Calculated properties

| compound | symmetry | method | result |
|---|---|---|---|
| ordered Zr0.5Ti0.5N | C2/m | GGA-PBE | volume 11.0 Å³/atom |
| Ag2F3 | R-3c | r²SCAN | formation energy -1.20 eV/atom |